Simulation summary

When monoclinic Au2P3 in C2/m is calculated with DFT (PBEsol), the mean bond length at the Au site for 2-fold coordination is 2.344 Å.